- aluminum (space group Fm-3m), randomly placed W atoms on Al sites, concentration of 12.0 per 100 host sites: PBEsol atomic RMSD from ideal lattice sites 0.10 Å, peak principal strain w.r.t. the perfect crystal of equal volume, any cell, error up to 2 percentage points 0.9 %
- copper (space group Fm-3m), randomly placed Mo atoms on Cu sites, defect-to-lattice-site ratio 12.0:100, initial spin moments aligned parallel: PBEsol (remark: relaxed without spin) atomic RMSD from ideal lattice sites 0.09 Å, peak principal strain w.r.t. the perfect crystal of equal volume, any cell, error up to 2 percentage points 0.6 %
- rhodium silicide (space group Pnma), antisite disorder, long-range order parameter S = 0.50, with 1 fully ordered and 0 fully disordered: PBEsol (remark: the lattice partly rebuilt itself on relaxing; a cell changed shape, which a film might not allow; not fully relaxed) atomic RMSD from ideal lattice sites 1.20 Å, peak principal strain w.r.t. the perfect crystal of equal volume, any cell, error up to 2 percentage points 13.1 %
- copper dialuminide (space group I4/mcm), randomly placed Ge atoms on Al sites, defect-to-lattice-site ratio 11.9:100, corresponding to 18% of the aluminum positions: PBEsol atomic RMSD from ideal lattice sites 0.05 Å, peak principal strain w.r.t. the perfect crystal of equal volume, any cell, error up to 2 percentage points 1.2 %
- scandium trialuminide (space group Pm-3m), randomly placed Ar atoms on Sc sites, defect-to-lattice-site ratio 2.9:100, corresponding to 12% of the scandium positions: PBEsol atomic RMSD from ideal lattice sites 0.04 Å, peak principal strain w.r.t. the perfect crystal of equal volume, any cell, error up to 2 percentage points 0.1 %
- zirconium disilicide (space group Cmcm), randomly placed Si atoms on Zr sites, defect-to-lattice-site ratio 11.8:100, corresponding to 35% of the zirconium positions: PBEsol (remark: the lattice partly rebuilt itself on relaxing; not fully relaxed) atomic RMSD from ideal lattice sites 0.54 Å, peak principal strain w.r.t. the perfect crystal of equal volume, any cell, error up to 2 percentage points 2.2 %
- CoAl (space group Pm-3m), antisite disorder, long-range order parameter 0.51, where 1 is ordered and 0 random, begun with parallel moments: PBEsol (remark: a cell changed shape, which a film might not allow) atomic RMSD from ideal lattice sites 0.27 Å, peak principal strain w.r.t. the perfect crystal of equal volume, any cell, error up to 2 percentage points 4.5 %
- ruthenium metal (space group P63/mmc), randomly placed W atoms on Ru sites, concentration of 6.2 per 100 host sites: PBEsol atomic RMSD from ideal lattice sites 0.02 Å, peak principal strain w.r.t. the perfect crystal of equal volume, any cell, error up to 2 percentage points 0.1 %
- trimolybdenum silicide (space group Pm-3n), randomly placed Cl atoms on Mo sites, defect-to-lattice-site ratio 6.2:100, corresponding to 8% of the molybdenum positions: PBEsol (remark: many defects may have changed form on relaxing) atomic RMSD from ideal lattice sites 0.23 Å, peak principal strain w.r.t. the perfect crystal of equal volume, any cell, error up to 2 percentage points 1.2 %
- titanium disilicide (space group Fddd), randomly placed Ta atoms on Ti sites, defect-to-lattice-site ratio 11.9:100, corresponding to 36% of the titanium positions: PBEsol atomic RMSD from ideal lattice sites 0.03 Å, peak principal strain w.r.t. the perfect crystal of equal volume, any cell, error up to 2 percentage points 0.2 %
- Mo (space group Im-3m), randomly placed Pd atoms on Mo sites, 3.0 per 100 lattice sites: PBEsol atomic RMSD from ideal lattice sites 0.04 Å, peak principal strain w.r.t. the perfect crystal of equal volume, any cell, error up to 2 percentage points 0.1 %
- cobalt disilicide (space group Fm-3m), antisite disorder, Bragg–Williams order parameter 0.50, with 1 for perfect order and 0 for complete disorder, initialized ferromagnetically: PBEsol (remark: the lattice partly rebuilt itself on relaxing; a cell changed shape, which a film might not allow; not fully relaxed) atomic RMSD from ideal lattice sites 0.56 Å, peak principal strain w.r.t. the perfect crystal of equal volume, any cell, error up to 2 percentage points 3.1 %
- PtAl (space group P213), antisite disorder, long-range order parameter S = 0.00, with 1 fully ordered and 0 fully disordered: PBEsol (remark: the lattice partly rebuilt itself on relaxing; a cell changed shape, which a film might not allow; not fully relaxed) atomic RMSD from ideal lattice sites 1.14 Å, peak principal strain w.r.t. the perfect crystal of equal volume, any cell, error up to 2 percentage points 9.5 %